Simulation summary

Calculations on the reaction O-Si(SiCl3)Cl2* + H2O + NH3 → O-Si(SiCl3)Cl(OH)* + NH3·HCl (co-reactant's ligand exchange; following O-H* + Si2Cl6 → O-Si(SiCl3)Cl2* + HCl; the grafted Si is bonded to one O of the surface; SiCl3 = trichlorosilyl) on hydroxylated α-cristobalite SiO2(101) (single silanols, 4.9 OH/nm²) (calculated in a cell of 1.63 square nanometers) with HSE06-D3(BJ)//r2SCAN+rVV10 with a ωB97M-V cluster correction (remark: r2SCAN+rVV10 missed its lab check on barriers) yield an energy barrier relative to the adsorbed reactants of 0.18 eV, a barrier height measured from the separated reactants of -1.04 eV and a backward activation energy from the adsorbed product complex of 1.13 eV.
Calculations on a nearest-neighbor Mg_B–v_N pair in cubic BN (No. 216) (charge 0, atom: B with 3 N at 1.50 to 1.53 Å, 1.7 Å from the defect) with r2SCAN ΔSCF (remark: such values missed their lab check, which had only other elements) yield a binding-energy shift of the B 1s photoemission peak from its position in the defect-free material of -0.46 eV, an initial-state B 1s binding-energy shift with respect to the pristine crystal of 0.43 eV and a screening contribution to the B 1s binding-energy shift with respect to the pristine crystal of -0.89 eV.
Calculations on a Zn atom (bonded to 4 O at 1.88 to 2.21 Å) in a-GaZnO (Ga:Zn = 1:2) (sample 5, generated by quenching, no defect introduced) with LAK on r2SCAN geometries (remark: such values missed their lab check; a learned potential made the glass) yield a nuclear quadrupole coupling constant C_Q of ⁶⁷Zn of 32.5 MHz.
Calculations on the reaction OH(surface) + HCl(g) → Cl(surface) + H2O(g) on OH-terminated MgO(111) (initial bridging hydroxyl density 13.1 nm⁻²) with 13.1 OH/nm² exchanged for Cl (simulation cell with a 0.92 nm² cross-section parallel to the surface) with HSE06//r2SCAN+rVV10 (remark: not checked against measurements; a rebuilt layer, which a real surface needn't reach) yield an average ΔE of reaction over the coverage range from 9.8 per nm² to the present coverage of 0.31 eV.